First-principles data

Calculations on Pb2TiO(AsO4)2 (C2/c) (gap: own) with r2SCAN, with independent particles yield a largest principal refractive index in the long-wavelength limit of 2.30 and an effective single-oscillator energy of 5.8 eV.
Calculations on Ca<sub>2</sub>InRuO<sub>6</sub> (C2/m) with r2SCAN meta-GGA yield a frequency of the softest optical mode at the Brillouin-zone center of 88 cm⁻¹.
Calculations on InTa<sub>3</sub>O<sub>9</sub> (P2<sub>1</sub>/m) with r2SCAN meta-GGA yield an average volume per atom of 12.1 Å³/atom.
With r2SCAN+rVV10, we obtain for InNb<sub>3</sub>O<sub>9</sub> (P2<sub>1</sub>/c) a calculated minimum direct energy gap of 2.95 eV.
With HSE06 hybrid DFT, we obtain for Sr3Y2Ge3O12 (Ia-3d) a calculated minimum direct energy gap of 5.05 eV and a calculated SOC-corrected band gap of 5.05 eV.
Calculations on ZrGe2O6 (P-31m) with r2SCAN meta-GGA yield an average volume per atom of 10.4 Å³/atom.
Calculations on Ca2Ho3Se6 (C2/m) with r2SCAN+rVV10 yield a polarised reflectance contrast ΔR at 633 nm of 2 points.
With Meep, on r2SCAN, we obtain for La<sub>4</sub>IrAl (F-43m) an image contrast of the mask's dense lines of 93.1 % and a mask's best-focus shift between two pitches of 15.6 nm.